{"formula": "Pd₂Si", "sg": "P31m", "case": "Cu_{Pd} center (4-fold site), substitution level 1/18", "xc": "r2SCAN+rVV10", "density of states within about 0.4 eV of the Fermi level [states/eV per atom]": 0.173}
{"formula": "Fe₈Al₃", "sg": "R-3m", "xc": "r2SCAN meta-GGA", "density of states within about 0.4 eV of the Fermi level [states/eV per atom]": 0.613, "spin polarisation near the Fermi level [%]": -40.47, "largest spin moment on one atom [μB]": 2.522}
{"formula": "Ir3CuAl4", "sg": "P4/mmm", "case": "neutral Ir vacancy (site 2 of 2), 32-atom cell", "xc": "r2SCAN meta-GGA", "density of states within about 0.4 eV of the Fermi level [states/eV per atom]": 0.217}
{"formula": "CrRuIr₆", "sg": "P4/mmm", "case": "Ag_{Ru} center, substitution level 1/4", "xc": "r2SCAN-L", "density of states within about 0.4 eV of the Fermi level [states/eV per atom]": 0.915, "spin polarisation near the Fermi level [%]": 9.71, "largest spin moment on one atom [μB]": 2.119}
{"formula": "CaMoO₃", "sg": "Pnma", "case": "In_{Mo} center, substitution level 1/8", "xc": "HSE06 hybrid DFT", "remark": "doubtful: the cells may differ in a second way, such as a distortion that only some of them made, so their differences needn't come from the stated change", "density of states within about 0.4 eV of the Fermi level [states/eV per atom]": 0.222}
{"formula": "LaAl₃Ge₂", "sg": "P6₃/mmc", "case": "Si_{Al} center (7-fold site), substitution level 1/18", "xc": "r2SCAN meta-GGA", "density of states within about 0.4 eV of the Fermi level [states/eV per atom]": 0.409}
{"formula": "MgY₂Sc", "sg": "P4mm", "case": "Mgᵢ⁰ center, 32-site supercell", "xc": "r2SCAN+SOC", "density of states within about 0.4 eV of the Fermi level [states/eV per atom]": 1.231}
{"formula": "Ta2W2S7Te", "sg": "P3m1", "case": "neutral Te-on-S antisite (site 3 of 7), 36-atom cell", "xc": "r2SCAN+D3(BJ)+SOC", "density of states within about 0.4 eV of the Fermi level [states/eV per atom]": 0.390}
{"formula": "TaSi3C4", "sg": "P3m1", "case": "B substituting for C (site 3 of 4), 1 in 16", "xc": "optB88-vdW", "remark": "doubtful: the average over energy may be far from the value at the Fermi level itself, and can even change the other way", "density of states within about 0.4 eV of the Fermi level [states/eV per atom]": 0.228}
{"formula": "SrAg₈Ga₄", "sg": "P-1", "case": "In_{Ag} center (10-fold site), substitution level 1/16", "xc": "OFR2", "density of states within about 0.4 eV of the Fermi level [states/eV per atom]": 0.304}
{"formula": "AgCu₅P", "sg": "P4/mmm", "xc": "HSE06 hybrid DFT", "density of states within about 0.4 eV of the Fermi level [states/eV per atom]": 0.197}
{"formula": "In7N3P3As", "sg": "Cm", "case": "Si substituting for In (site 1 of 7), 7.14% Si", "xc": "r2SCAN meta-GGA", "density of states within about 0.4 eV of the Fermi level [states/eV per atom]": 0.109}
{"formula": "Y₁₂In₃Al", "sg": "P4/mmm", "case": "V_{In}⁰ center (site 1 of 2), 32-site supercell", "xc": "mBEEF", "density of states within about 0.4 eV of the Fermi level [states/eV per atom]": 1.354}
{"formula": "Ti7Sn4", "sg": "R-3m", "xc": "DFT (PBEsol)", "density of states within about 0.4 eV of the Fermi level [states/eV per atom]": 1.025, "shear modulus (Hill average) [GPa]": 36.82, "Young's modulus (Hill average) [GPa]": 99.89, "elastic constant C11 [GPa]": 181.2, "elastic constant C12 [GPa]": 86.09, "elastic constant C13 [GPa]": 64.83}
{"formula": "Ba₂Pd₄Sn₃Bi", "sg": "P-4m2", "case": "Cd_{Sn} center (4-fold site), substitution level 1/9", "xc": "r2SCAN meta-GGA", "density of states within about 0.4 eV of the Fermi level [states/eV per atom]": 0.488}
{"formula": "Ta₃Zr₃GaBi₂", "sg": "P-62m", "xc": "SCAN", "remark": "doubtful: the cell's symmetry or starting geometry may have kept it from a lower structure", "density of states within about 0.4 eV of the Fermi level [states/eV per atom]": 0.877}